Simulation summary

cubic AlNiPtMg (F4̄3m, No. 216); EAM (force field); average volume per atom: 16.2 Å³/atom
BaCaO2 (Pnma); r2SCAN; unit-cell edge length a: 6.256 Å; unit-cell parameter b: 3.713 Å; unit-cell edge length c: 12.13 Å